the reaction Ru(acac)2(CO)2* → Ru(acac)(CO)2* + acac* on Ru(10-15) precovered with 5.9 NH per nm² (1.69 nm² cell, acac: acetylacetonate) was studied in rev-vdW-DF2 (remark: this method missed its lab check on clean surfaces' barriers; the layer rearranges into a higher form than its reference, and a lower one may exist; the search may have missed a lower arrangement of the layer; DFT didn't follow the whole path), where its activation energy (Ea) relative to the adsorbed reactant state equals 1.69 eV and its transition-state energy relative to the gas-phase reactant equals -0.54 eV. CH3CH2I(ads) → C2H5(ads) + I(ads) on Mo(110) at a (CH3)3CN precoverage of 2.9 nm⁻² (1.75 nm² cell) was studied in r2SCAN+rVV10//rev-vdW-DF2 (remark: the same calculation in rev-vdW-DF2 missed its lab check on clean surfaces' barriers), where its activation energy (Ea) relative to the adsorbed reactant state equals 0.29 eV and its transition-state energy relative to the separately adsorbed products equals 2.61 eV. Ir(CH2CHCH2)(CO)3(ads) → Ir(CH2CHCH)(CO)3(ads) + H(ads) on Ir(111) at a CO precoverage of 5.6 nm⁻² (1.61 nm² cell) was studied in RPBE//rev-vdW-DF2 (remark: a bond is so stretched that an adsorbate may be little more than its pieces; a ligand is bound by another atom than usual; an adsorbed state may be short-lived; the barrier may be far too high, as the path may not begin at the reactant's lowest pose), where its activation energy (Ea) relative to the adsorbed reactant state equals 1.14 eV. Within RPBE//rev-vdW-DF2, the elementary step SiHCl3* → SiCl3* + H* on the Ni/Si-terminated NiSi(111) surface precovered by 1.3 iPr-amd nm⁻² (1.54 nm² cell, iPr-amd: N,N'-diisopropylacetamidinate) (remark: the layer rearranges into a higher form than its reference, and a lower one may exist; the reactant is unbound in this method, so this means little) is found to have an activation energy (Ea) relative to the adsorbed reactant state of 0.95 eV. the reaction AlCl3* → AlCl2* + Cl* on Al-terminated RuAl(100) precovered with 2.5 Me-amd per nm² (1.61 nm² cell, Me-amd: N,N'-dimethylacetamidinate) was studied in RPBE//rev-vdW-DF2 (remark: the layer rearranges into a higher form than its reference, and a lower one may exist; the barrier may be too high, as the path starts above the reactants' lowest state; the saddle has no imaginary mode on a rigid slab), where its activation energy (Ea) relative to the adsorbed reactant state equals 0.59 eV. Within r2SCAN+rVV10//rev-vdW-DF2, CH3CH* → CH2CH* + H* on Si-terminated HfSi(210) (b < c < a) (remark: the same calculation in rev-vdW-DF2 missed its lab check) is found to have an activation energy (Ea) relative to the adsorbed reactant state of 0.86 eV. Within r2SCAN+rVV10//rev-vdW-DF2, N2O* → NO* + N*, Rh(111), 2.5 Me-amd nm⁻² precoverage (1.57 nm² cell, Me-amd: N,N'-dimethylacetamidinate) (remark: the same calculation in rev-vdW-DF2 missed its lab check on clean surfaces' barriers; the slab's lower magnetic state isn't used) is found to have an activation energy (Ea) relative to the adsorbed reactant state of 0.21 eV, a transition-state energy relative to the separately adsorbed products of 2.21 eV and a transition-state energy relative to the gas-phase reactant of -0.88 eV.